Simulation summary

1. ordered Sc$_{0.6}$In$_{0.4}$N in Immm, +3% equibiaxial strain in (100), other strain components zero: r2SCAN meta-GGA (remark: doubtful) static dielectric constant 69.1
2. HfPdAu6 in C2: r2SCAN meta-GGA computed band gap 0.00 eV